1. dissociation step SiC(CH₃)(NCH₃)₂(ad) → MeC(NMe)2(ad) + Si(ad) on Ir(111), Me-amd: N,N'-dimethylacetamidinate: harmonic transition-state theory on r2SCAN+rVV10//rev-vdW-DF2 (remark: the same calculation in rev-vdW-DF2 missed its lab check on barriers; no saddle was found on the path) log10 of the reverse reaction rate per site in s⁻¹ at unit coverages and 300 °C -13.1